| Compound | Space group | Functional | Result |
|---|---|---|---|
| orthorhombic BaLa4Se6 | Cmcm, No. 63 | r²SCAN+rVV10 | (ρλ)_max (worst transport axis) 643 ×10⁻¹⁶ Ω m² |
| tetragonal MnRuIr2 | I4/mmm, No. 139 | DFT (r2SCAN) | (ρλ)_max (worst transport axis) 25.1 ×10⁻¹⁶ Ω m² |
| monoclinic Y4GeSb2Se | P2/m, No. 10 | r²SCAN+rVV10 | (ρλ)_max (worst transport axis) 79.5 ×10⁻¹⁶ Ω m² |
| hexagonal Ni3N | P6_322, No. 182 | DFT (r2SCAN) | (ρλ)_max (worst transport axis) 20.0 ×10⁻¹⁶ Ω m² |
| CuPdAsO6 | P-31c | DFT (r2SCAN) | (ρλ)_max (worst transport axis) 68.2 ×10⁻¹⁶ Ω m²; charge-current spin polarization Pj -100 % |
| monoclinic Ca3In8 | C2/m, No. 12 | DFT (r2SCAN) | (ρλ)_max (worst transport axis) 25.7 ×10⁻¹⁶ Ω m² |
| ScZr2Co3 | P4/mmm | DFT (r2SCAN) | (ρλ)_max (worst transport axis) 18.3 ×10⁻¹⁶ Ω m²; charge-current spin polarization Pj 52 % |
| Mo3S4 | R-3 | DFT (r2SCAN) | (ρλ)_max (worst transport axis) 38.8 ×10⁻¹⁶ Ω m² |
| hexagonal Tm3Mn3Ga2Si | P-62m, No. 189 | DFT (r2SCAN) | (ρλ)_max (worst transport axis) 144 ×10⁻¹⁶ Ω m² |
| orthorhombic Ta5NiRu6 | Immm, No. 71 | DFT (r2SCAN) | (ρλ)_max (worst transport axis) 35.5 ×10⁻¹⁶ Ω m² |
| tetragonal ZrPd5Zn | P4/mmm, No. 123 | DFT (r2SCAN) | (ρλ)_max (worst transport axis) 17.1 ×10⁻¹⁶ Ω m² |
| tetragonal MnAuAl2 | P4/mmm, No. 123 | DFT (r2SCAN) | (ρλ)_max (worst transport axis) 16.1 ×10⁻¹⁶ Ω m² |
| orthorhombic Hf3CTe | Cmcm, No. 63 | DFT (r2SCAN) | (ρλ)_max (worst transport axis) 51.2 ×10⁻¹⁶ Ω m² |
| tetragonal ordered Pd3Ga0.5Al0.5 | P4/mmm, No. 123 | DFT (r2SCAN) | (ρλ)_max (worst transport axis) 10.8 ×10⁻¹⁶ Ω m² |
| Ni4PdN | C2/c | DFT (r2SCAN) | (ρλ)_max (worst transport axis) 22.3 ×10⁻¹⁶ Ω m² |
| Ti3Zn5 | I4/mmm | DFT (r2SCAN) | (ρλ)_max (worst transport axis) 32.0 ×10⁻¹⁶ Ω m²; charge-current spin polarization Pj -3 % |